Computed values

Task: estimate the HISS result for a (0001)-oriented film of Ag₄Cu (≈11-Å-thick layer, film plane {111} in the underlying cubic frame, outermost Ag exchanged for Li).
Answer: theoretical E_gap 0.00 eV

Q: What does r²SCAN+SOC give for a neutral Mg vacancy in BaMg2PtSi in I4mm (25-atom cell, from the pure elements) (remark: doubtful: it includes the strain energy of another functional's geometry)?
A: The ΔEf is 1.98 eV.